DFT results

## Zr$_{3}$SnO$_{8}$ in P-43m, no. 215, (2 1 1) surface plane, outermost layer O (out of ZrSnO$_{2}$), subsurface O, a half layer of O and 2 Zr, from the bulk band edges
HSE results
EA: 2.88 eV